DFT results

compound, space group, case, functional, remark, result
Ni, Fm-3m, under [100] uniaxial tensile stress, DFT (PBEsol), past the first instability in PBEsol, strain perpendicular to both the pulling direction and [010] at 45% axial extension -7.0 %
W, Im-3m, "ordered alloy with S on 1 of 16 W sites, charge-neutral W15S cell with P4mm symmetry, under [100] uniaxial tensile stress, remaining stresses zero", r2SCAN meta-GGA, "the cell distorts with no load, and only one orientation of that was followed", lateral strain in the [010] direction at 11.2% elongation -3.0 %; lateral strain in the [010] direction at 12.5% elongation -3.4 %; lateral strain in the [010] direction at 15% elongation -4.2 %; lateral strain in the [010] direction at 17.5% elongation -4.9 %; lateral strain in the [010] direction at 20% elongation -5.7 %